Simulation summary

Formula; Symmetry; Functional; Result
Ca6VO8; I4/mmm; r2SCAN+U; "Δa/a (%) per 1% ΔV/V 0.32; % change in c per 1% change in cell volume 0.35"
monoclinic WY₂O₆; -; r²SCAN; "Δa/a (%) per 1% ΔV/V 0.37; per cent change in b-axis length for a unit-cell volume change of 1 per cent 0.27; % change in c per 1% change in cell volume 0.32"
columbite Nb₂CoO₆; -; r2SCAN+U; "Δa/a (%) per 1% ΔV/V 0.32; per cent change in b-axis length for a unit-cell volume change of 1 per cent 0.41; % change in c per 1% change in cell volume 0.27"
SrSn2O3; Pcca; r2SCAN+rVV10; "Δa/a (%) per 1% ΔV/V 0.04; per cent change in b-axis length for a unit-cell volume change of 1 per cent 0.76; % change in c per 1% change in cell volume 0.20"